Calculated properties

WAu5ZnPd in Fmm2 was studied in r2SCAN, where its density equals 16.81 g/cm³, its mean distance to the nearest neighbour equals 2.777 Å, its mean distance from Pd to its 12 nearest neighbours equals 2.858 Å and its mean distance from Zn to its 12 nearest neighbours equals 2.873 Å.

A (110)-oriented surface of MgPtPdAl in F-43m (thickness t = 13.1 Å) was studied in mBEEF (remark: doubtful: it includes the strain energy of another functional's geometry), where its surface energy equals 1.29 J/m².

A nickel-for-iridium substitution (Ni(Ir)) in La2Ir3Ga in R-3m (1-in-12 replacement) was studied in HSEsol, where its density of states within about 0.4 eV of the Fermi level equals 0.408 states/eV per atom.

A neutral missing rhodium atom (v(Rh)) (site 2 of 3) in Sr2Rh4InAs3 in P-4m2 (relative to the pure elements, supercell of 30 atoms) was studied in HSE06 (remark: doubtful: it includes the strain energy of another functional's geometry), where its defect formation energy equals 1.69 eV.

Within PBEsol+D3(BJ), a neutral missing oxygen atom (v(O)) in ZnN2O6 in Pa-3 (36 atoms per supercell) is found to have a computed widest gap near the Fermi level of 2.885 eV and a computed gap between filled and empty levels of 2.885 eV.

Within BEEF-vdW, a (10-10)-oriented surface of HfNiGe in P6_3mc (thickness t = 7.0 Å) (remark: doubtful: it includes the strain energy of another functional's geometry) is found to have a surface energy of 2.11 J/m².

A neutral Co-on-Sr antisite in Sr2CoGe2O7 in P-421m (48-atom cell) was studied in PBEsol, where its net spin moment of the cell equals 15 μB and its largest spin moment on one atom equals 2.454 μB.

Within r2SCAN+rVV10, a (11-20)-oriented surface of Tl2MnSnCl6 in R-3 (thickness t = 7.4 Å) (remark: not the ground state) is found to have a net moment of 0.50 μB per atom.

A (100)-oriented surface of Mg2InBi in Pmmn (thickness t = 10.6 Å) was studied in rev-vdW-DF2 (remark: doubtful: the cells may differ in a second way, such as a distortion that only some of them made, so their differences needn't come from the stated change), where its work function equals 3.83 eV.

Within HSE06, a neutral Au vacancy in CsAuCdSe2 in C2/m (30-atom cell) (remark: doubtful) is found to have a net spin moment of the cell of 1 μB.

Within r2SCAN-L, Ti2WMoTe8 in Pmm2 is found to have a density of states within about 0.4 eV of the Fermi level of 0.681 states/eV per atom.

KO2Cl in Cmcm was studied in evGW0@r2SCAN, where its computed widest gap near the Fermi level equals 6.265 eV and its computed gap between filled and empty levels equals 6.265 eV.

A (100)-oriented surface of La4Pd2Ag5 in P2/m (thickness t = 14.8 Å) was studied in PBEsol, where its work function equals 3.65 eV.

Within HSE06, K2Se5 in C2/m is found to have an energy of formation of -0.62 eV per atom.

Cu substituting for Mg (site 1 of 2) in Mg2SnGeN4 in Pc (25% Cu) was studied in r2SCAN, where its net spin moment of the cell equals 1 μB and its largest spin moment on one atom equals 0.546 μB.

Within r2SCAN-L, Ca5In2 in C2/c is found to have a density of states within about 0.4 eV of the Fermi level of 0.643 states/eV per atom.

MgRh4Zn2In in P4/mmm was studied in r2SCAN, where its density of states within about 0.4 eV of the Fermi level equals 0.480 states/eV per atom.

Sn substituting for In in LaCuIn in P31m (1 in 9) was studied in r2SCAN, where its lattice constant a equals 7.573 Å, its lattice constant c equals 4.264 Å, its mean distance from the doped site to its 12 nearest neighbours equals 3.206 Å and its change in volume per atom equals 0.024 %.

Within LDA, a neutral missing selenium atom (v(Se)) (site 2 of 4) in InGaSe2 in P3m1 (relative to the pure elements, supercell of 32 atoms) (remark: doubtful: it includes the strain energy of another functional's geometry) is found to have a defect formation energy of 2.18 eV.

Within HSE06, Ta3Co in Pm-3n is found to have a density of states within about 0.4 eV of the Fermi level of 0.464 states/eV per atom.

A neutral Rh interstitial in Lu4Rh7Ge6 in Im-3m (34-atom cell) was studied in r2SCAN+SOC, where its density of states within about 0.4 eV of the Fermi level equals 0.408 states/eV per atom.

Ir substituting for Rh (5-fold site) in HfRh6Si4 in P-6m2 (1 in 18) was studied in PBEsol, where its density of states within about 0.4 eV of the Fermi level equals 0.402 states/eV per atom.

A (001)-oriented surface of Ca2NF in Fd-3m (thickness t = 9.9 Å) was studied in HSE06, where its surface energy equals 0.63 J/m².

Within HLE17, a phosphorus-for-sulfur substitution (P(S)) in Mg2AgGaS4 in I-42m (1-in-16 replacement) is found to have a net spin moment of the cell of 0.993 μB and a largest spin moment on one atom of 0.353 μB.

Within HSE06, a (010)-oriented surface of AgCuNiSn in Ama2 (thickness t = 8.9 Å) is found to have a computed band gap of 0.00 eV.

HfTa3WC5 in I4mm was studied in PBEsol (remark: without LO-TO splitting), where its top optical phonon equals 681 cm⁻¹.

Within r2SCAN, a boron-for-carbon substitution (B(C)) (next to 4 Hf and 2 Zr) in Hf2Zr3C5 in C2/m (1-in-15 replacement) is found to have a lattice constant a of 11.01 Å, a lattice constant b of 3.318 Å, a lattice constant c of 8.132 Å, a mean distance from the doped site to its 6 nearest neighbours of 2.383 Å and a change in volume per atom of 0.678 %.

Within PBEsol, SrS2O in Aea2 is found to have a volume of 22.4 Å³ per atom.

Within PET-OMat-S (machine-learned potential), a (110)-oriented surface of La4SbSe2S in Imma (thickness t = 12.2 Å) is found to have a surface energy of 0.42 J/m².

Neutral gallium on the aluminum site (Ga(Al)) in Zr2Pd2Cu2GaAl in P-4m2 (32 atoms per supercell) was studied in r2SCAN, where its density of states within about 0.4 eV of the Fermi level equals 0.386 states/eV per atom.

A manganese-for-molybdenum substitution (Mn(Mo)) (next to 8 Mo) in NbMo3 in Fm-3m (16.7% Mn doping) was studied in HSE06 (remark: doubtful: the average over energy may be far from the value at the Fermi level itself, and can even change the other way), where its density of states within about 0.4 eV of the Fermi level equals 0.420 states/eV per atom.

Within PBEsol, a (11-20)-oriented surface of rocksalt SnTe (thickness t = 4.4 Å) is found to have an ionization potential of 4.43 eV.